supported Sb_5 cluster on Ru(0001) with a quarter-monolayer (2×2) adlayer of hcp-site O, putative global minimum, unreacted with the surface by DFT-PBEsol (remark: the same calculation in r2SCAN+rVV10 missed its lab check) => cluster binding energy per atom vs. separated adatoms on the surface (positive = bound) -0.21 eV, single-atom removal energy, referenced to an isolated adatom on the surface -0.14 eV, per-atom atomization energy of the supported cluster, to free atoms and the bare surface 4.18 eV
adsorbed W cluster of 5 atoms on alpha-cristobalite SiO2 (101) having 4.9 Si-H sites per nm², putative global minimum, unreacted with the surface by rev-vdW-DF2 (remark: the same calculation in r2SCAN+rVV10 missed its lab check; rests on an intact structure that is metastable against reacting with the surface) => cluster binding energy per atom vs. separated adatoms on the surface (positive = bound) 4.47 eV, single-atom removal energy, referenced to an isolated adatom on the surface 6.47 eV, ΔE per atom relative to bulk metal 3.86 eV, per-atom atomization energy of the supported cluster, to free atoms and the bare surface 4.87 eV
a 4-atom Au cluster on Si(111), with one CH3 on each top Si atom, lowest form found, unreacted with the surface by r2SCAN+rVV10 (remark: this method missed its lab check; may include a change of the surface itself; an atom lies within the surface; includes the cost of raising sunken adatoms to the surface; the intact adatom is only metastable; rests on an intact structure that is metastable against reacting with the surface) => cluster binding energy per atom vs. separated adatoms on the surface (positive = bound) 1.34 eV, single-atom removal energy, referenced to an isolated adatom on the surface 2.34 eV
a 3-atom Ta cluster on TiN(111), with a full layer of F in the places of the next N, lowest form found, including any reaction with the surface by DFT-PBEsol (remark: the same calculation in r2SCAN+rVV10 missed its lab check; it reacts with the surface, and a lower structure may well be missing; an idealized termination) => cluster binding energy per atom vs. separated adatoms on the surface (positive = bound) 1.75 eV, ΔE per atom relative to bulk metal 2.50 eV, per-atom atomization energy of the supported cluster, to free atoms and the bare surface 6.43 eV